First-principles data

1. Co(0001)/Hf-ended SrHfO<sub>3</sub>(101) interface: r2SCAN+rVV10 interfacial separation 2.22 angstrom
2. Rh(111) on CeO2(111) (fluorite structure): r2SCAN+rVV10 interfacial separation 2.05 angstrom